Relaxed structures from a DFT study of an extra Ar atom in amorphous Ti35Al15N50

They can include metastable forms, forms that only their symmetry keeps from distorting, and reference structures, such as a clean host or a free molecule. Many lattices were held, and may come from another functional. Learned potentials proposed many of the starting structures, and made any amorphous part.

A cell of the glass after its guest was taken out (18 Al, 60 N and 42 Ti atoms), relaxed in r2SCAN:
120
Lattice="10.8072 0.0812 0.0306 0.0777 10.971 -0.2084 0.0383 -0.2111 11.323" pbc="T T T"
N 1.1 3.986 -0.036
Ti 5.784 4.99 -0.029
Al 3.533 6.927 -0.018
N 8.666 7.657 0.005
Ti 9.895 4.109 0.06
N 7.869 4.692 0.263
N 0.73 0.847 0.417
N 5.324 7.046 0.723
Ti 9.38 1.37 0.784
N 7.311 1.862 0.893
Ti 5.401 2.281 0.891
N 3.198 9.651 1.011
Al 2.387 4.63 1.135
Ti 9.245 9.481 1.086
N 0.33 9.005 1.163
Al 1.548 10.502 1.348
Ti 4.649 10.653 1.512
N 5.525 4.19 1.819
Ti 9.125 6.575 1.828
N 9.74 2.984 1.889
Ti 6.344 8.331 1.919
Ti 7.663 3.638 1.968
Ti 1.266 7.457 2.111
N 2.885 6.162 2.224
N 9.169 0.171 2.403
N 4.263 1.543 2.386
Ti 4.824 5.959 2.502
N 8.325 8.307 2.509
N 1.905 3.695 2.714
Ti 10.45 4.368 3.009
N 10.806 6.397 3.047
N 5.998 10.067 2.964
Al 2.485 1.989 3.063
N 1.472 0.43 3.337
N 8.459 5.31 3.32
Ti 7.979 10.131 3.383
Ti 4.875 3.288 3.452
Ti 9.412 1.751 3.636
N 5.744 7.309 3.681
Al 2.542 5.04 3.871
Ti 7.718 7.157 4.077
N 1.38 8.31 4.063
Ti 0.461 10.155 4.12
Ti 5.091 0.655 4.248
N 4.36 4.954 4.333
N 10.143 3.38 4.643
N 3.53 2.177 4.662
Al 7.008 2.313 4.706
Al 0.406 6.86 4.826
Ti 5.682 9.008 4.798
N 4.004 10.118 4.881
N 7.772 9.044 5.013
N 9.646 0.245 5.075
Ti 8.386 4.484 5.078
Ti 2.613 0.559 5.346
Al 5.271 6.213 5.336
N 1.504 5.365 5.42
Ti 2.631 8.785 5.51
N 7.122 6.089 5.874
N 1.218 10.36 5.922
N 6.089 1.141 6.004
Al 0.245 4.063 6.018
Ti 8.139 10.855 5.991
N 10.169 7.586 6.287
Ti 4.436 2.648 6.36
N 3.965 6.952 6.425
Ti 8.189 7.994 6.69
Ti 4.864 10.864 6.682
Ti 10.663 1.022 6.801
N 5.842 8.967 6.846
N 9.5 4.852 6.924
Al 2.728 5.602 6.943
N 3.181 1.196 7.107
N 8.881 1.62 7.337
N 0.611 2.744 7.271
N 2.234 8.619 7.447
Ti 10.779 9.171 7.413
N 3.553 3.966 7.623
Ti 6.972 2.006 7.664
Ti 7.386 5.391 7.744
N 8.63 9.722 7.696
Al 4.28 8.231 7.786
Al 2.28 2.559 7.958
Ti 2.32 10.548 7.983
Ti 10.317 6.31 8.105
Ti 9.529 3.274 8.331
N 1.578 5.93 8.38
N 8.387 6.94 8.429
Ti 6.649 9.951 8.351
N 0.229 0.044 8.55
N 7.606 3.663 8.596
N 4.406 10.312 8.593
Ti 8.989 0.484 9.073
Ti 1.915 7.861 9.198
N 10.731 8.23 9.219
N 6.951 0.872 9.39
Al 3.944 3.752 9.523
N 6.367 5.845 9.55
Ti 8.749 8.618 9.518
Ti 4.857 1.152 9.601
N 2.869 2.118 9.675
N 4.054 7.819 9.72
N 2.078 9.751 9.837
N 10.208 5.303 9.882
N 6.766 9.012 10.021
Al 1.421 5.184 10.088
N 9.563 2.301 10.193
Ti 8.291 5.893 10.248
Al 5.819 7.456 10.245
Al 0.41 10.384 10.161
Ti 7.508 2.652 10.356
N 5.452 3.02 10.37
Al 3.807 9.666 10.4
N 9.286 10.369 10.653
Al 1.503 2.044 10.878
N 3.555 4.884 10.917
Ti 10.7 7.347 11.042
Ti 7.03 -0.124 11.131
N 1.73 6.804 11.136
N 4.974 0.179 11.291

A cell of the glass after its guest was taken out (18 Al, 60 N and 42 Ti atoms), relaxed in r2SCAN:
120
Lattice="10.8072 0.0812 0.0306 0.0777 10.971 -0.2084 0.0383 -0.2111 11.323" pbc="T T T"
Al 3.507 6.912 -0.099
N 9.26 7.586 -0.104
N 1.088 4.117 -0.026
Ti 5.856 5.016 -0.002
N 5.109 0.438 0.099
Ti 9.9 3.945 0.067
N 8.008 4.758 0.35
N 0.863 0.966 0.474
N 5.313 7.063 0.728
Ti 9.425 1.281 0.894
N 3.286 9.636 0.912
N 7.405 1.846 1.038
Ti 5.531 2.314 0.991
Al 2.396 4.732 1.117
Ti 9.319 9.371 1.167
Al 1.715 10.577 1.289
N 0.508 9.142 1.485
Ti 4.658 10.701 1.557
Ti 9.112 6.478 1.72
N 5.639 4.209 1.889
Ti 6.259 8.327 1.938
N 9.762 2.936 1.962
Ti 7.758 3.723 2.031
N 2.906 6.197 2.238
Ti 1.38 7.513 2.219
N 8.211 8.146 2.358
N 4.383 1.592 2.463
Ti 4.852 5.953 2.492
N 9.595 10.988 2.475
N 1.938 3.692 2.665
N 0.058 6.266 2.8
N 5.843 9.997 2.997
Al 2.583 2.017 3.059
Ti 10.526 4.283 3.052
N 1.682 0.397 3.265
N 8.527 5.327 3.318
Ti 7.872 10.164 3.275
Ti 4.915 3.315 3.523
Ti 9.297 1.728 3.692
N 5.758 7.271 3.698
Ti 0.41 10.162 3.665
Al 2.546 5.035 3.839
N 1.411 8.222 4.018
Ti 7.748 7.164 4.081
Ti 5.239 0.669 4.346
N 7.543 0.96 4.305
N 4.335 4.969 4.274
N 3.518 2.192 4.709
N 10.172 3.245 4.681
Al 0.372 6.807 4.725
Ti 5.627 8.991 4.782
N 7.782 9.075 4.934
Al 6.894 2.537 5.049
N 3.986 10.165 4.986
Ti 8.415 4.583 5.12
Ti 2.509 0.549 5.291
Al 5.317 6.118 5.319
N 1.468 5.31 5.368
Ti 2.479 8.905 5.501
N 0.992 10.314 5.743
N 7.139 6.088 5.856
Ti 7.843 10.907 5.94
Al 0.237 4.004 6.031
N 10.078 7.556 6.124
N 5.921 1.204 6.248
Ti 4.329 2.542 6.444
N 4.12 6.586 6.572
Ti 10.629 1.113 6.738
Ti 7.856 8.027 6.691
Ti 4.78 10.795 6.807
N 9.469 4.822 6.855
Al 2.729 5.447 6.946
N 5.839 8.899 6.935
N 3.043 1.101 7.137
Ti 10.472 9.325 7.143
N 8.789 1.509 7.208
N 0.58 2.773 7.376
N 2.647 8.684 7.39
N 3.504 3.866 7.719
Al 4.378 7.951 7.728
N 8.541 9.718 7.699
Ti 6.995 2.024 7.8
Ti 7.373 5.361 7.764
Ti 10.276 6.423 7.797
Ti 2.267 10.514 8.018
Al 2.238 2.488 8.079
N 1.495 5.894 8.289
N 8.402 6.911 8.369
N 0.217 0.072 8.45
Ti 9.593 3.398 8.458
Ti 6.645 9.934 8.467
N 7.656 3.652 8.686
N 10.742 8.203 8.825
N 4.328 10.431 8.774
Ti 1.907 7.747 8.942
Ti 9.002 0.474 9.04
Ti 8.841 8.559 9.449
N 6.995 0.837 9.492
Al 3.954 3.73 9.614
N 10.111 4.953 9.617
N 6.456 5.847 9.616
N 4.086 7.774 9.678
Ti 4.933 1.14 9.759
N 2.917 2.11 9.781
N 1.845 9.566 9.913
Al 1.093 5.278 10.028
Al 0.477 10.777 10.089
N 9.626 2.171 10.238
Ti 8.478 5.859 10.21
N 6.906 8.959 10.158
Al 5.856 7.45 10.274
Ti 7.572 2.596 10.442
N 5.52 3.03 10.444
Al 3.683 9.564 10.363
N 9.53 10.239 10.685
Ti 0.319 8.18 10.863
Al 1.636 2.192 11.032
N 3.692 4.868 11.027
N 1.654 6.8 11.043
Ti 7.211 10.795 11.052

A cell of the glass with one added Ar atom (18 Al, 1 Ar, 60 N and 42 Ti atoms), relaxed in r2SCAN:
121
Lattice="10.8903 0.0109 0.2212 0.0112 11.0029 0.2859 0.2182 0.2898 10.8402" pbc="T T T"
Ti 5.291 2.427 0.608
Ti 1.243 7.512 0.586
Ti 7.103 7.027 0.726
Ti 4.525 9.851 0.664
N 4.561 4.521 0.801
N 0.311 9.35 0.783
N 3.049 10.97 0.848
N 8.15 5.339 0.872
N 0.027 6.124 0.985
Ti 4.328 6.629 1.199
Ti 10.287 0.073 1.3
N 6.891 9.013 1.267
N 1.865 3.783 1.378
Ti 8.927 8.874 1.637
Ti 7.5 0.61 1.651
N 6.985 2.621 1.776
Ti 0.387 2.608 1.954
N 9.46 1.715 2.086
N 4.182 8.475 2.067
Al 2.721 0.66 2.249
N 4.054 1.946 2.259
Ti 6.517 4.638 2.254
Ti 9.37 5.571 2.325
Ti 3.589 3.9 2.463
Ti 1.265 5.43 2.508
N 6.012 6.661 2.578
Al 5.912 8.768 2.839
N 1.383 7.444 3.031
N 9.121 7.439 3.039
N 8.785 10.356 3.019
N 1.038 1.139 3.08
Ti 5.715 2.175 3.325
Ti 8.495 2.926 3.266
N 10.638 4.132 3.41
Al 2.882 8.485 3.375
N 6.098 10.923 3.374
Ti 9.901 0.56 3.83
N 5.135 4.056 3.831
N 8.111 4.889 3.948
N 2.663 4.985 3.897
N 2.969 10.3 3.906
Ti 7.398 6.754 3.951
Ti 4.621 6 4.072
Al 10.652 7.949 4.087
Al 7.493 10.252 4.448
N 6.788 8.58 4.55
Al 4.591 11.023 4.467
N 7.237 2.231 4.69
Ti 0.486 2.667 4.724
N 10.789 9.645 4.832
Al 1.385 10.741 4.845
Al 9.842 4.96 4.949
N 3.483 7.58 4.962
Ti 1.874 6.287 5.108
Ti 6.645 4.151 5.197
Ti 3.448 3.831 5.44
N 10.624 6.583 5.442
N 6.052 6.126 5.629
N 10.653 0.935 5.823
N 2.07 2.481 5.928
Ti 5.997 1.426 6.011
Ti 8.796 2.119 5.999
N 8.157 10.858 6.083
N 10.256 3.73 6.247
Al 6.594 7.871 6.232
Ti 3.515 9.107 6.307
N 4.789 10.7 6.292
Al 9.888 10.124 6.383
N 4.921 3.007 6.587
N 2.095 10.503 6.627
Ti 3.511 1.229 6.726
Ti 4.171 6.549 6.746
N 2.638 5.289 6.771
N 7.744 3.828 6.885
Al 9.955 6.968 7.131
Ti 0.997 1.031 7.17
Ti 1.083 4.062 7.162
N 8.016 7.162 7.291
N 5.212 8.336 7.344
Al 7.841 0.319 7.65
Ti 6.9 5.525 7.573
N 2.726 7.845 7.677
N 10.079 8.813 7.705
N 5.907 0.925 7.984
Ti 1.188 9.16 7.965
Ti 9.396 3.914 8.131
Ti 4.014 4.04 8.106
Al 5.534 10.034 8.078
N 0.193 2.658 8.272
Ti 6.799 2.78 8.409
N 5.007 5.691 8.393
N 10.587 5.674 8.421
Al 8.373 8.414 8.597
N 2.739 1.299 8.652
Ti 1.805 6.398 8.663
N 7.283 9.821 8.837
N 0.367 10.787 8.844
Ti 4.373 7.779 9.234
N 2.314 4.304 9.253
N 7.451 4.808 9.284
Ti 4.579 1.121 9.434
N 8.504 2.532 9.436
Ti 9.991 1.295 9.477
Al 1.652 2.607 9.487
N 5.061 3.077 9.54
N 0.686 7.82 9.499
N 4.441 9.769 9.642
Al 5.78 5.212 10.046
Ti 10.41 9.391 10.125
Ti 10.12 6.529 10.345
N 8.884 8.049 10.404
Ti 1.824 11.01 10.425
N 3.01 6.846 10.451
N 5.831 7.14 10.471
Al 7.345 10.414 10.59
N 0.777 1.559 10.774
N 6.065 0.695 10.939
Ti 8.006 3.798 10.887
Ar 10.576 4.061 10.899
Al 2.935 4.978 10.869
N 9.057 10.978 11.091

A cell of the glass after its guest was taken out (18 Al, 60 N and 42 Ti atoms), relaxed in r2SCAN:
120
Lattice="10.8903 0.0109 0.2212 0.0112 11.0029 0.2859 0.2182 0.2898 10.8402" pbc="T T T"
N 3.046 0.036 0.526
Ti 5.287 2.391 0.63
Ti 1.212 7.458 0.595
Ti 7.121 7.045 0.708
Ti 4.519 9.886 0.663
N 4.609 4.519 0.803
N 8.106 5.341 0.835
N 0.319 9.329 0.81
N 0.047 5.969 0.897
Ti 4.35 6.641 1.201
N 6.899 9.034 1.279
Ti 10.315 0.089 1.359
N 1.879 3.738 1.358
Ti 7.5 0.581 1.652
Ti 0.26 2.671 1.741
Ti 8.926 8.881 1.662
N 6.95 2.62 1.778
N 9.346 1.691 2.032
N 4.176 8.499 2.06
Al 2.657 0.711 2.221
Ti 6.547 4.654 2.249
N 4.054 1.939 2.271
Ti 9.384 5.457 2.262
Ti 3.607 3.903 2.454
Ti 1.268 5.377 2.493
N 6.016 6.675 2.575
Al 5.907 8.781 2.845
N 0.925 1.173 2.954
N 1.389 7.417 2.99
N 9.158 7.39 2.991
N 8.774 10.336 3.04
Ti 5.725 2.173 3.342
Ti 8.48 2.922 3.254
N 10.642 4.091 3.405
Al 2.863 8.51 3.361
N 6.076 10.908 3.392
Ti 9.881 0.566 3.823
N 5.152 4.06 3.825
N 8.12 4.892 3.948
N 2.689 4.987 3.871
Ti 7.436 6.768 3.917
N 2.912 10.348 3.882
Ti 4.645 6.001 4.075
Al 10.661 7.925 4.058
Al 7.474 10.252 4.468
Al 4.548 11.048 4.458
N 6.811 8.563 4.556
N 7.236 2.232 4.712
Ti 0.455 2.656 4.668
N 10.789 9.627 4.806
Al 9.848 4.961 4.928
Al 1.352 10.749 4.871
N 3.483 7.607 4.956
Ti 1.889 6.292 5.067
Ti 6.653 4.162 5.191
Ti 3.422 3.831 5.435
N 10.645 6.574 5.438
N 6.063 6.113 5.642
N 10.676 0.91 5.797
N 2.034 2.481 5.887
Ti 5.97 1.442 6.034
Ti 8.795 2.133 6.01
N 8.168 10.862 6.085
N 10.247 3.734 6.236
Al 6.607 7.847 6.239
Ti 3.513 9.111 6.324
N 4.768 10.717 6.29
Al 9.885 10.105 6.355
N 4.857 2.994 6.57
Ti 3.466 1.244 6.732
N 2.084 10.508 6.653
N 2.636 5.282 6.757
Ti 4.17 6.542 6.751
N 7.733 3.8 6.921
Ti 1.059 4.07 7.128
Al 9.97 6.958 7.127
Ti 0.958 1.051 7.197
N 8.037 7.147 7.302
N 5.219 8.34 7.343
Al 7.851 0.323 7.65
Ti 6.927 5.5 7.599
N 2.712 7.844 7.68
N 10.101 8.808 7.685
N 5.929 0.935 7.988
Ti 1.166 9.173 7.968
Ti 4.009 4.025 8.13
Al 5.543 10.043 8.079
Ti 9.398 3.934 8.23
N 0.184 2.702 8.281
N 5.035 5.667 8.392
N 10.637 5.676 8.422
Ti 6.855 2.773 8.482
Al 8.396 8.403 8.607
N 2.706 1.388 8.669
Ti 1.805 6.419 8.696
N 7.306 9.819 8.833
N 0.383 10.789 8.893
Ti 4.398 7.779 9.237
N 2.322 4.372 9.263
N 7.527 4.776 9.315
Ti 4.557 1.137 9.428
N 8.51 2.489 9.497
Al 1.578 2.731 9.533
N 0.705 7.836 9.529
Ti 10.022 1.336 9.562
N 5.105 3.095 9.552
N 4.45 9.772 9.638
Al 5.836 5.179 10.048
Ti 10.425 9.373 10.174
Ti 10.025 6.334 10.348
N 8.902 8.012 10.396
Ti 1.791 11.117 10.436
N 3.031 6.873 10.465
N 5.852 7.126 10.459
Al 7.362 10.416 10.588
N 0.719 1.666 10.796
N 6.083 0.701 10.933
Al 2.942 5.006 10.888
Ti 8.221 3.748 11.007
N 9.076 10.953 11.113

A cell of the glass after its guest was taken out (18 Al, 60 N and 42 Ti atoms), relaxed in r2SCAN:
120
Lattice="10.8903 0.0109 0.2212 0.0112 11.0029 0.2859 0.2182 0.2898 10.8402" pbc="T T T"
N 3.046 0.06 0.462
Ti 5.273 2.357 0.632
Ti 1.228 7.469 0.619
Ti 4.513 9.883 0.65
Ti 7.145 7.031 0.692
N 4.619 4.495 0.79
N 8.149 5.334 0.829
N 0.056 6.01 0.927
N 0.214 9.26 0.912
Ti 4.373 6.63 1.193
N 1.828 3.76 1.288
N 6.902 9.012 1.268
Ti 10.315 0.082 1.377
Ti 7.499 0.577 1.648
N 6.952 2.61 1.748
Ti 8.916 8.875 1.706
Ti 0.229 2.679 1.806
N 4.18 8.489 2.043
N 9.345 1.686 2.05
Al 2.656 0.697 2.188
N 4.047 1.932 2.246
Ti 6.563 4.636 2.235
Ti 9.401 5.462 2.283
Ti 3.603 3.892 2.441
Ti 1.278 5.381 2.483
N 6.026 6.659 2.563
Al 5.91 8.765 2.832
N 0.936 1.144 2.964
N 1.407 7.41 3.006
N 9.159 7.378 3.019
N 8.767 10.332 3.043
Ti 5.723 2.164 3.333
Ti 8.458 2.916 3.266
N 10.657 4.115 3.433
Al 2.881 8.499 3.359
N 6.079 10.904 3.382
Ti 9.864 0.568 3.837
N 5.15 4.048 3.807
N 2.689 4.965 3.868
Ti 7.43 6.753 3.921
N 2.927 10.336 3.853
N 8.121 4.882 3.956
Ti 4.645 5.986 4.066
Al 10.675 7.927 4.06
Al 4.555 11.029 4.447
N 6.807 8.555 4.548
Al 7.468 10.246 4.469
N 7.226 2.223 4.717
Ti 0.444 2.654 4.692
N 10.788 9.632 4.796
Al 1.357 10.753 4.83
Al 9.849 4.963 4.946
N 3.493 7.594 4.954
Ti 1.896 6.282 5.053
Ti 6.64 4.152 5.191
Ti 3.425 3.831 5.429
N 10.666 6.571 5.439
N 6.068 6.104 5.642
N 10.675 0.924 5.807
N 2.026 2.498 5.894
Ti 5.973 1.436 6.035
Ti 8.801 2.131 6.02
N 8.178 10.86 6.076
Al 6.619 7.838 6.234
N 10.247 3.741 6.259
Ti 3.518 9.099 6.318
N 4.79 10.691 6.28
Al 9.905 10.122 6.351
N 4.843 2.979 6.569
N 2.076 10.5 6.615
Ti 3.449 1.214 6.662
N 2.636 5.27 6.749
Ti 4.176 6.518 6.746
N 7.723 3.809 6.915
Al 9.987 6.96 7.116
Ti 0.99 1.08 7.234
Ti 1.08 4.036 7.166
N 8.056 7.143 7.296
N 5.23 8.315 7.34
Al 7.875 0.312 7.649
Ti 6.929 5.501 7.6
N 2.716 7.849 7.672
N 10.132 8.809 7.662
N 5.986 0.916 7.979
Ti 1.16 9.179 7.95
Ti 3.956 3.982 8.148
Al 5.577 10.021 8.062
Ti 9.384 3.953 8.234
N 5.021 5.623 8.391
N 10.655 5.705 8.421
N 2.798 1.266 8.524
N 11.042 2.731 8.539
Ti 6.848 2.776 8.476
Al 8.437 8.397 8.605
Ti 1.814 6.445 8.706
N 7.338 9.802 8.824
N 0.424 10.781 8.929
Ti 4.433 7.76 9.229
N 2.242 4.397 9.256
N 7.545 4.76 9.314
Ti 4.593 1.12 9.384
Ti 9.973 1.314 9.527
N 8.455 2.43 9.469
N 5.096 3.074 9.55
N 0.744 7.881 9.548
N 4.524 9.735 9.639
Ti 1.834 0.396 10.014
Al 0.853 3.38 9.956
Al 5.851 5.149 10.038
Ti 10.459 9.385 10.237
Ti 10.05 6.317 10.358
N 5.878 7.093 10.446
N 8.934 8.008 10.394
N 3.056 6.875 10.463
Al 7.367 10.395 10.583
N 0.678 1.711 10.813
N 6.088 0.685 10.927
Al 2.989 5.002 10.858
Ti 8.307 3.728 11.028
N 9.081 10.938 11.121

A cell of the glass after its guest was taken out (18 Al, 60 N and 42 Ti atoms), relaxed in r2SCAN:
120
Lattice="10.8903 0.0109 0.2212 0.0112 11.0029 0.2859 0.2182 0.2898 10.8402" pbc="T T T"
N 5.834 0.356 0.132
N 9.866 4.14 0.396
N 2.973 0.044 0.546
Ti 1.265 7.568 0.628
Ti 5.232 2.339 0.664
Ti 7.183 6.864 0.671
Ti 4.432 9.893 0.655
N 4.513 4.494 0.832
N 0.279 9.399 0.802
N 0.068 6.231 1.006
Ti 4.382 6.624 1.196
Ti 10.268 0.153 1.328
N 6.963 8.883 1.26
N 1.797 3.849 1.407
Ti 10.856 2.975 1.587
Ti 7.476 0.613 1.658
N 6.909 2.613 1.75
Ti 8.934 8.838 1.687
N 4.171 8.497 2.036
Ti 9.34 5.425 2.146
N 9.357 1.687 2.165
Al 2.581 0.718 2.259
N 3.995 1.933 2.274
Ti 6.362 4.6 2.255
Ti 3.528 3.876 2.47
Ti 1.205 5.419 2.539
N 5.974 6.631 2.575
Al 5.914 8.716 2.792
N 9.147 7.377 3.006
N 1.403 7.471 3.035
N 8.768 10.323 3.026
N 0.923 1.118 3.104
Ti 8.394 2.948 3.256
N 10.539 4.161 3.336
Ti 5.678 2.178 3.374
Al 2.898 8.504 3.374
N 6.087 10.92 3.388
Ti 9.87 0.567 3.848
N 5.088 4.042 3.873
N 8.047 4.874 3.94
N 2.648 5.021 3.884
Ti 7.439 6.737 3.869
N 2.935 10.312 3.892
Ti 4.633 5.998 4.118
Al 10.655 7.945 4.067
Al 7.47 10.216 4.45
N 6.785 8.536 4.514
Al 4.555 11.02 4.451
Ti 0.445 2.63 4.598
N 7.225 2.236 4.728
N 10.747 9.638 4.833
Al 1.351 10.737 4.825
Al 9.801 4.983 4.892
N 3.514 7.6 4.968
Ti 1.901 6.323 5.112
Ti 6.582 4.133 5.286
Ti 3.432 3.834 5.441
N 10.648 6.577 5.41
N 6.066 6.102 5.664
N 10.584 0.953 5.836
N 1.99 2.5 5.878
Ti 5.97 1.386 6.025
Ti 8.777 2.162 6.056
N 8.108 10.829 6.106
N 10.231 3.752 6.191
Al 6.603 7.849 6.207
Ti 3.497 9.116 6.313
N 4.745 10.709 6.304
Al 9.858 10.118 6.377
N 4.873 2.967 6.59
N 2.048 10.529 6.633
Ti 3.426 1.252 6.708
N 2.665 5.275 6.778
Ti 4.2 6.533 6.769
N 7.728 3.867 7.003
Ti 1.065 4.076 7.083
Al 9.987 6.984 7.09
Ti 0.915 1.081 7.174
N 8.057 7.179 7.25
N 5.216 8.329 7.338
N 2.689 7.855 7.643
Al 7.845 0.249 7.681
Ti 6.984 5.569 7.688
N 10.105 8.814 7.703
N 5.977 0.892 8.014
Ti 1.16 9.188 7.976
Al 5.53 10.023 8.091
Ti 4.045 4.022 8.151
Ti 9.446 3.993 8.211
N 10.696 5.697 8.341
Ti 6.847 2.66 8.432
N 5.09 5.652 8.431
N 11.029 2.737 8.478
Al 8.394 8.353 8.636
N 2.696 1.433 8.654
Ti 1.839 6.426 8.673
N 7.284 9.749 8.875
N 0.346 10.813 8.885
N 2.351 4.369 9.27
Ti 4.409 7.772 9.255
Ti 4.542 1.136 9.427
Ti 9.896 1.366 9.498
N 8.457 2.662 9.531
Al 1.545 2.755 9.492
N 7.704 5.177 9.5
N 0.742 7.857 9.539
N 5.208 3.1 9.553
N 4.391 9.789 9.624
Al 5.852 5.191 10.132
Ti 10.413 9.367 10.166
Ti 10.207 6.333 10.328
N 8.951 7.914 10.404
Ti 1.733 11.169 10.432
N 3.044 6.878 10.476
N 5.812 7.175 10.495
Al 7.334 10.351 10.63
N 0.674 1.718 10.774
Al 2.904 5.023 10.902
Ti 8.235 3.988 11.011
N 9.024 11.008 11.121

A cell of the glass with one added Ar atom (18 Al, 1 Ar, 60 N and 42 Ti atoms), relaxed in r2SCAN:
121
Lattice="10.9604 0.0214 -0.0928 0.0251 11.1713 -0.1283 -0.0965 -0.1298 11.0848" pbc="T T T"
Ti 4.568 5.192 -0.066
N 8.237 8.321 -0.08
Al 9.104 10.058 -0.006
Ti 10.239 7.552 0.218
Ti 4.136 11.012 0.228
N 3.21 3.53 0.355
Al 10.342 4.663 0.451
Ti 7.358 6.578 0.488
N 6.1 4.131 0.617
N 10.852 9.516 0.56
N 5.687 9.798 0.615
Ti 6.929 0.437 0.694
N 10.892 1.186 0.743
Ti 1.919 1.808 0.747
Ti 4.589 7.909 1.008
N 9.176 6.013 1.057
N 1.103 7.192 1.116
Ti 1.831 9.267 1.216
N 2.512 0.033 1.442
N 5.151 1.245 1.507
N 3.857 5.936 1.542
N 7.896 2.075 1.558
Al 9.747 2.384 1.644
N 8.544 10.617 1.7
Ti 7.053 9.14 1.824
Ti 10.626 11.038 1.917
Ti 3.163 4.047 2.247
N 10.438 3.975 2.2
N 6.317 7.354 2.171
Ti 6.251 2.878 2.319
Ti 2.343 6.758 2.444
N 3.308 8.563 2.496
N 1.931 2.479 2.644
Al 9.133 5.174 2.804
Ti 5.659 5.589 2.773
Ar 9.171 8.236 3.118
Al 2.319 0.739 3.212
Ti 8.157 0.758 3.249
N 7.381 4.558 3.18
Al 5.271 0.487 3.255
N 9.935 1.37 3.333
N 4.62 3.805 3.415
N 6.115 10 3.421
N 0.984 10.521 3.417
Al 0.801 3.666 3.542
N 1.966 5.18 3.66
Ti 4.913 8.31 3.697
N 6.514 1.773 4.135
Ti 2.081 8.994 4.078
N 3.816 0.858 4.3
N 9.929 5.863 4.35
N 4.828 6.425 4.419
Al 10.606 10.166 4.772
Ti 7.314 3.781 4.943
Al 3.375 5.366 4.932
Ti 0.724 6.523 4.92
Al 7.117 9.794 4.939
N 8.667 10.767 4.921
Ti 4.784 2.727 5.017
Al 10.263 1.711 5.161
N 0.506 8.472 5.185
N 3.652 9.216 5.245
N 0.493 3.143 5.303
N 6.977 8.104 5.675
Al 3.994 11.005 5.686
N 8.757 2.607 5.827
Ti 7.215 1.129 5.923
Ti 6.178 6.274 5.857
Ti 8.927 7.076 5.892
Ti 9.857 4.468 6.037
N 7.918 5.365 6.018
N 0.087 0.27 6.222
N 3.527 3.94 6.237
N 2.502 6.51 6.197
N 5.853 10.823 6.282
Ti 1.895 2.778 6.586
Al 3.155 8.147 6.643
N 10.773 6.17 6.658
N 6.155 2.56 6.821
N 9.492 8.711 6.976
N 2.868 0.849 7.052
Ti 6.024 9.089 7.169
Al 1.426 10.849 7.226
Ti 0.333 7.977 7.309
Ti 9.787 10.626 7.397
Al 2.549 5.253 7.484
Ti 8.17 2.776 7.744
Ti 5.056 3.827 7.745
N 5.844 5.687 7.689
N 1.962 9.123 7.721
N 1.25 4.02 7.885
N 9.231 4.326 8.041
N 4.478 8.226 7.998
Al 7.756 5.577 8.094
Ti 5.362 1.093 8.274
N 9.11 1.241 8.333
Ti 10.68 5.471 8.541
N 7.203 9.431 8.523
Al 4.782 6.631 8.82
N 4.066 2.606 8.924
Ti 8.975 8.209 8.874
Al 3.322 9.309 8.988
Ti 2.812 1.091 9.101
N 3.268 5.584 9.212
Ti 7.783 0.073 9.263
N 4.207 10.873 9.294
N -0.012 7.468 9.409
N 9.687 10.234 9.361
Ti 0.567 9.476 9.607
Ti 2.021 3.845 9.797
Ti 10.347 1.56 9.949
N 1.239 2.032 9.896
N 6.452 1.402 9.973
Ti 6.419 8.748 10.166
Ti 1.706 6.813 10.365
N 0.634 4.965 10.453
N 5.544 6.888 10.469
N 2.642 8.689 10.59
N 9.418 3.074 10.737
Ti 4.787 2.348 10.888
Ti 7.514 2.896 10.907
